First-principles data

| compound | space group | case | theory | remark | theoretical smallest direct gap [eV] |
|---|---|---|---|---|---|
| KNaMoO2F4 | P4/nmm, no. 129 | (100)-oriented surface, 9.0 Å slab | HSE06 | - | 3.273 |
| HfPt2S2Se4 | C2/m, no. 12 | 2D sheet, 1-layer-thick film | HSE06+D3 | - | 2.050 |
| Cs2TlSb | P2_1/m, no. 11 | (010)-oriented surface, 4.7 Å slab | HSE06 | - | 1.740 |
| MgTlO6I | P312, no. 149 | (11-20)-oriented surface, 7.8 Å slab | PBEsol | - | 0.245 |
| Zn3S2Se | P31m, no. 157 | - | HSE06 | - | 2.880 |
| Ba3MoO6 | C2/m | (010) surface, 9.1 Å film | HSE06 | doubtful: the cells may differ in a second way, such as a distortion that only some of them made, so their differences needn't come from the stated change | 3.079 |
| GaAl3As3Sb | P3m1 | - | r²SCAN | - | 0.528 |
| SnZrBr6 | R-3 | (11-20) surface, 6.8 Å film | HISS | - | 3.876 |